When SiO2 (phase not stated) is measured, the band gap is 8.8 eV. We ran HSE06@PBE on fluorite-type SiO2 and found that its calculated band gap is 3.6 eV.
We ran AM05 on AlIn3NSb3 (space group Pmm2, orthorhombic) ((001) plane strained biaxially by +1%, remaining dimensions unchanged) and found that its DOS within ~0.2 eV of EF is 0.208 states/eV per atom.
We ran GGA-PBEsol on MnFe2 (space group C2/m) (+1.5% biaxial strain in the (001) plane) and found that its net magnetization is 0.0 Bohr magnetons per atom.
When LiAsO2 (space group R-3m, rhombohedral) (lattice fixed to that of LiSbO2) is calculated with GGA-PBE, the elastic modulus C11 is 127.4 GPa, the elastic modulus C12 is 23.99 GPa, the elastic modulus C13 is 3.94 GPa, the elastic modulus C33 is 82.19 GPa and the elastic modulus C44 is 8.19 GPa.
We ran revPBE on SiSn (space group P63/mmc) and found that its DOS within ~0.2 eV of EF is 0.518 states/eV per atom and its Fermi-surface average of vF is 10.56 10⁵ m/s.
We ran GGA-PBE on Mg2ZrGeO6 (space group R3) (on the lattice of Mg2TiGeO6) and found that its calculated direct band gap is 4.305 eV.
When PtZrCa2O6 (space group C2/m, monoclinic) is calculated with GGA-PBEsol, the calculated direct band gap is 1.488 eV.
We ran r2SCAN meta-GGA on CrMo2TaN4 (space group P-6m2, hexagonal) and found that its DOS within ~0.2 eV of EF is 0.464 states/eV per atom.
We ran PET-OMAD-S (machine-learned potential) on WNb6C2As5 (space group P3m1, trigonal) and found that its GH is 109.8 GPa, its Hill-averaged Young's modulus is 277.1 GPa, its elastic modulus C11 is 286.5 GPa, its elastic modulus C12 is 109.1 GPa, its elastic modulus C13 is 146.9 GPa and its elastic modulus C33 is 402.8 GPa.
When a 2D sheet of GaTe is calculated with HSE06@PBE, the calculated direct band gap is 2.334 eV.
When ordered Ba0.5Sr0.5HfO3 (space group Fm-3m, cubic) is calculated with GGA-PBEsol, the ρ is 8.012 g/cm^3, the mean nearest-neighbor separation is 2.234 Å, the lattice parameter along the a axis is 8.253 Å and the Hf-site bond length averaged over the 6 nearest neighbours is 2.063 Å.
When LiBiSCl2 (space group Cmcm) is calculated with PBE+D3(BJ), the K0 is 38 GPa.